| compound | space group | system | functional | remark | highest phonon wavenumber at q = 0 (without LO–TO splitting) [1/cm] |
|---|---|---|---|---|---|
| HgTl | Pm3̄m | - | GGA-PBEsol | without LO-TO splitting | 63 |
| YCo2Ge2 | I4/mmm | -1.5% biaxial strain in the (001) plane | HSE | without LO-TO splitting | 332 |
| RbCa2Cl5 | Immm | - | r²SCAN+D3(BJ) | without LO-TO splitting | 266 |
| Rb₂MoCl₄Br₂ | I4/mmm | - | r²SCAN | without LO-TO splitting | 325 |
| In₅NP₂As₂ | R3m | at 1 GPa | r²SCAN | without LO-TO splitting | 515 |
| Nb₂IrPt₅ | I4/mmm | -1% uniaxial strain along [100] | PET-OMat-S (machine-learned potential) | without LO-TO splitting | 171 |
| ZrPt₂S₂Te₄ | P3m1 | +0.75% biaxial strain in the (0001) plane | r²SCAN+rVV10 | without LO-TO splitting | 295 |
| Hf₂ZrRh | P4/mmm | - | SevenNet-0 (machine-learned potential) | without LO-TO splitting | 98 |
| SrThBr₆ | R3̄ | +2% biaxial strain in the (0001) plane | r²SCAN | without LO-TO splitting | 186 |
| ordered Cd₀.₇₅Zn₀.₂₅Te | Amm2 | -3% uniaxial strain along [100] | GGA-PBEsol | without LO-TO splitting | 167 |
| NbRh₂ | P6₃/mmc | - | SevenNet-0 (machine-learned potential) | without LO-TO splitting | 165 |
| CaRh₂GaSi | I4mm | at 5 GPa | PET-MAD-S 1.6 (machine-learned potential) | without LO-TO splitting | 392 |